r2SCAN gives zirconium iron platinum silicide (Zr2FePt3Si4) (P-4m2, no. 115) a density of states at the Fermi energy of 0.20 per eV per atom.

r2SCAN+U predicts that calcium yttrium manganese oxide (CaY3Mn4O12) (Pm, no. 6) has a calculated band gap of 0.00 eV.

r2SCAN gives hafnium zirconium iridium nitride (Hf2ZrIrN) (Cmcm, no. 63) an average Bader charge of Hf of 1.63 e, an average Bader charge of Zr of 1.34 e, an average Bader charge of Ir of -2.63 e and an average Bader charge of N of -1.96 e.

r2SCAN predicts that Ba2YB18 (P4/mmm) has a Drude plasma energy ħΩ_p of 3.00 eV, an RMS Fermi velocity of 8.17 ×10⁵ m/s, a bulk resistivity × electron mean free path of 46.1 ×10⁻¹⁶ Ω m², a plasma frequency along the direction where it is lowest of 1.92 eV, a maximum Drude plasma frequency of 3.42 eV and a ρλ along the most favorable axis of 36.2 ×10⁻¹⁶ Ω m².

r2SCAN gives palladium copper silicide (Pd8CuSi2) (Immm, no. 71) an absorptive part ε_2 of the interband dielectric function averaged from 800 to 2500 nm of 48.

r2SCAN+rVV10 predicts that francium silver bismuth chloride (Fr2AgBiCl6) (Fm-3m, no. 225) has a DOS effective mass m_d* of the conduction band of 0.98 m_e, an effective DOS N_c (T = 300 K) of 2.4e+19 cm^-3, an energy separation between the two lowest conduction bands of 1.72 eV, an effective mass (holes) of 0.47 m_e, a density of states effective mass of holes of 1.2 m_e and a N_v at 300 K of 3.3e+19 cm^-3.

r2SCAN + SOC gives K2Mo2O7 (C2/m) an electronic band gap at the r2SCAN+SOC level of 4.40 eV.

r2SCAN gives zirconium ruthenium aluminum silicide (Zr3RuAl3Si2) (P-62m, no. 189) an electron occupation of the 3p subshell per silicon atom of 3.0 and a centroid of the occupied Si 3p PDOS (E_F = 0) of -3.75 eV.

r2SCAN gives Rb2LiSn4 intermetallic (P-1, no. 2) a calculated lowest direct bandgap of 1.25 eV and a calculated band gap with SOC of 1.21 eV.

r2SCAN predicts that potassium lanthanum oxide (KLaO2) (R-3m, no. 166) has a B/G ratio of 1.85, a longitudinal speed of sound of 5.11 km s⁻¹, a shear wave velocity of 2.87 km s⁻¹, a Debye velocity of 3.19 km s⁻¹, a characteristic Debye temperature Θ of 358 K and a minimum lattice thermal conductivity of 0.86 W m⁻¹ K⁻¹.

r2SCAN gives YCo4Al intermetallic (P-6m2, no. 187) an electron occupation of the 4d subshell per yttrium atom of 2.3, a centroid of the occupied Y 4d PDOS (E_F = 0) of -2.56 eV, an electron occupation of the 3d subshell per cobalt atom of 7.8, a centroid of the occupied Co 3d PDOS (E_F = 0) of -2.54 eV, an electron occupation of the 3p subshell per aluminum atom of 2.5 and a centroid of the occupied Al 3p PDOS (E_F = 0) of -3.34 eV.

r2SCAN+rVV10 gives Br2OPu (Immm, no. 71) a nearest-neighbour Pu–O distance of 2.05 Å and a nearest-neighbour Pu–Br distance of 2.87 Å.

r2SCAN+rVV10 gives the 119Sn Mössbauer spectrum of strontium lanthanum tin oxide (SrLa2SnO) (P4/mmm, no. 123) a Sn Mössbauer isomer shift with respect to CaSnO3 or SnO2 of 1.74 mm/s and a quadrupole splitting ΔE_Q of Sn of 0.01 mm/s.

r2SCAN predicts that O6PtSbSr2 (C2/m, no. 12) has a stiffness coefficient c44 of 87.9 GPa, a stiffness coefficient c55 of 30.4 GPa, a stiffness coefficient c66 of 24.9 GPa, a stiffness coefficient c15 of 2.3 GPa, a stiffness coefficient c25 of 5.3 GPa and a stiffness coefficient c35 of 36.9 GPa.

r2SCAN+rVV10 gives lead gallium chloride (PbGa2Cl6) (C2/c, no. 15) a cell volume per atom of 28.9 A^3/atom.

r2SCAN predicts that CaRh2Zn2B (P4/mmm) has a magnitude of C_Q(B) of 1.68 MHz and a highest NQR transition frequency for B of 0.841 MHz.

r2SCAN gives lanthanum ruthenium carbide (La3RuC3) (Cmcm, no. 63) an orbital-resolved DOS at E_F for La 5d (eV⁻¹ per La atom) of 0.53, an orbital-resolved DOS at E_F for La 4f (eV⁻¹ per La atom) of 0.088, an orbital-resolved DOS at E_F for Ru 4d (eV⁻¹ per Ru atom) of 0.96 and an orbital-resolved DOS at E_F for C 2p (eV⁻¹ per C atom) of 0.29.

r2SCAN predicts that Ni2BiTe (P-6m2) has a B_0 of 105 GPa.

r2SCAN gives TiMo intermetallic (Pmmn, no. 59) an orbital-resolved DOS at E_F for Ti 3d (eV⁻¹ per Ti atom) of 1.02 and an orbital-resolved DOS at E_F for Mo 4d (eV⁻¹ per Mo atom) of 0.56.

r2SCAN+U predicts that cesium neptunium vanadium iodide (CsNpVI6) (P312, no. 149) has a convex hull distance ΔE_hull of 39 meV per atom and a density of 4.31 g/cm3.

r2SCAN gives Mn3Al5 intermetallic (I4/mmm, no. 139) an imaginary dielectric function ε_2 (interband only) at 3 eV of 17 and an imaginary dielectric function ε_2 (interband only) at 5 eV of 10.

r2SCAN+U gives K2Mn(PO4)2 (P-3) an average Bader charge of K of 0.88 e, an average Bader charge of Mn of 2.15 e, an average Bader charge of P of 3.87 e and an average Bader charge of O of -1.46 e.

r2SCAN shifted to the HSE06 gap gives potassium copper palladium oxide (KCuPdO2) (Imma, no. 74) a n_∞ of 2.18, a high-frequency dielectric constant ε_∞ of 4.77, a n at 589 nm of 2.33, a zero-frequency electronic birefringence Δn(0) of 0.087, a Δn at 589 nm of 0.121 and an Abbe coefficient of 9.3.

HSE06 predicts that Am2ZrTiO6 (I4/m) has a largest magnitude of the magnetisation integrated over one Am-centred atomic sphere of 6.24 Bohr magnetons and a largest magnitude of the magnetisation integrated over one Ti-centred atomic sphere of 0.14 Bohr magnetons.